1. amorphous In-Ga-Zn oxide (In:Ga:Zn = 2:3:1), O atom (bonded to 1 In and 3 Ga at 1.88 to 2.30 Å), defect-free, quenched sample 3: HSE06 on r2SCAN geometries (remark: such values missed their lab check; a learned potential made the glass) ¹⁷O quadrupolar coupling constant C_Q 3.06 MHz
2. a-In–Ga–Zn–O with cation ratio In:Ga:Zn = 3:2:1, O atom (bonded to 3 In and 1 Ga at 1.86 to 2.40 Å), defect-free, quenched sample 5: HSE06 on r2SCAN geometries (remark: such values missed their lab check; a learned potential made the glass) ¹⁷O quadrupolar coupling constant C_Q 2.70 MHz
3. amorphous In-Ga-Zn oxide (In:Ga:Zn = 1:1:4), O atom (bonded to 1 In and 3 Zn; 3.34 Å from the defect) at an O vacancy with one H 4.2 Å away (charge -1; as H on metal; the missing O was bonded to 4 Zn; the metals nearest to the vacant site are Zn at 1.5 Å, Zn at 1.7 Å, In at 2.1 Å, Zn at 2.7 Å and Zn at 3.3 Å): r²SCAN (remark: such values missed their lab check; a learned potential made the glass; it may ionize in a larger cell; metals trap two of the electrons, and in HSE06 such forms are almost never as stable as charge +1) ¹⁷O quadrupolar coupling constant C_Q 2.94 MHz, quadrupolar asymmetry parameter η<sub>Q</sub> 0.62
4. a-In–Ga–Zn–O with cation ratio In:Ga:Zn = 1:3:2, O atom (bonded to 2 Ga and 1 Zn; 3.69 Å from the defect) at interstitial H (charge -1; as a hydroxyl; nearest metals Ga at 2.4 Å, Zn at 2.4 Å, In at 2.7 Å, Ga at 3.0 Å and Ga at 3.0 Å): HSE06 on r2SCAN geometries (remark: such values missed their lab check; a learned potential made the glass; metals trap two of the electrons, and in HSE06 such forms are almost never as stable as charge +1) ¹⁷O quadrupolar coupling constant C_Q 5.02 MHz